Calculated properties

According to r²SCAN+rVV10, manganese incorporated on the zirconium sublattice (site 1 of 3) in HfZr<sub>2</sub>Co<sub>3</sub> in P-3m1, trigonal (substitution level 1/12) has a density of states within about 0.4 eV of the Fermi energy of 0.491 states/eV per atom, a degree of spin polarisation around E<sub>F</sub> of 58.37 %, a net magnetic moment of the simulation cell (spin only) of 20.63 μ_B and a highest spin moment of any atom of 3.903 μ_B.

At the DFT-r2SCAN level, Pt substituting for Cu in Ag3CuCo2Sn2 in R-3m (1 in 4) shows a density of states within about 0.4 eV of the Fermi energy of 0.445 states/eV per atom, a degree of spin polarisation around E<sub>F</sub> of -32.37 % and a highest spin moment of any atom of 1.472 μ_B.

At the EV93 level, Ba6RuOsN6O in R3 (remark: doubtful: the run may have ended in a false, metastable or unconverged electronic or spin state) shows a density of states within about 0.4 eV of the Fermi energy of 0.603 states/eV per atom, a degree of spin polarisation around E<sub>F</sub> of 0.10 % and a highest spin moment of any atom of 0.025 μ_B.

According to DFT-PBEsol, germanium incorporated on the silicon sublattice in Co<sub>3</sub>Si in I4/mcm, tetragonal (substitution level 1/8) has a density of states within about 0.4 eV of the Fermi energy of 1.310 states/eV per atom, a degree of spin polarisation around E<sub>F</sub> of -26.33 %, a net magnetic moment of the simulation cell (spin only) of 15.69 μ_B and a highest spin moment of any atom of 0.790 μ_B.

At the DFT-r2SCAN level, manganese incorporated on the niobium sublattice in Zr<sub>2</sub>Nb<sub>3</sub>Fe in R-3m, rhombohedral (substitution level 1/12) shows a density of states within about 0.4 eV of the Fermi energy of 0.896 states/eV per atom and a degree of spin polarisation around E<sub>F</sub> of 6.23 %.

At the DFT-HSE06 level, As substituting for N (next to 5 Ti and 1 Zr) in ZrTi2Nb2N5 in I4mm (1 in 25) shows a density of states within about 0.4 eV of the Fermi energy of 0.233 states/eV per atom.

At the DFT-HSE06 level, Pd<sub>4</sub>Se in Fdd2, orthorhombic shows a density of states within about 0.4 eV of the Fermi energy of 0.413 states/eV per atom.

At the DFT-HSE06 level, arsenic incorporated on the silicon sublattice in CaRh<sub>2</sub>GaSi in I4mm, tetragonal (substitution level 1/5) shows a density of states within about 0.4 eV of the Fermi energy of 0.294 states/eV per atom.

According to SCAN, Ta2ReS5Se in Cm has a density of states within about 0.4 eV of the Fermi energy of 0.390 states/eV per atom.

At the DFT-r2SCAN level, sodium incorporated on the palladium sublattice in B2 PdAl in Pm-3m, cubic (substitution level 1/16) shows a density of states within about 0.4 eV of the Fermi energy of 0.313 states/eV per atom.

At the DFT-PBEsol level, a neutral vacant rhodium site in FeIr<sub>2</sub>Rh in Pmm2, orthorhombic (supercell size: 32 atoms) (remark: not the ground state) shows a density of states within about 0.4 eV of the Fermi energy of 1.165 states/eV per atom, a degree of spin polarisation around E<sub>F</sub> of -6.06 %, a net magnetic moment of the simulation cell (spin only) of 18.91 μ_B and a highest spin moment of any atom of 2.544 μ_B.

According to vdW-DF3-opt1, hafnium incorporated on the tantalum sublattice in TaNbCo<sub>3</sub>Cu in R3m, rhombohedral (substitution level 1/4) has a density of states within about 0.4 eV of the Fermi energy of 1.326 states/eV per atom.

According to DFT-PBEsol, a neutral vacant gold site (next to 3 Au, 2 Mg and 7 Pd) in Mg<sub>2</sub>Pd<sub>5</sub>Au<sub>5</sub> in C2/m, monoclinic (supercell size: 36 atoms) has a density of states within about 0.4 eV of the Fermi energy of 0.436 states/eV per atom.

According to r²SCAN+D3(BJ)-ATM, B8 aluminum arsenide has a density of states within about 0.4 eV of the Fermi energy of 0.176 states/eV per atom.

According to DFT-HSE06, famatinite Cu<sub>3</sub>SbS<sub>4</sub> in I-42m, tetragonal has a density of states within about 0.4 eV of the Fermi energy of 0.065 states/eV per atom.

According to AM05, gallium incorporated on the indium sublattice in CuInSn in F-43m, cubic (x_Ga = 25%) (remark: doubtful) has a density of states within about 0.4 eV of the Fermi energy of 0.334 states/eV per atom.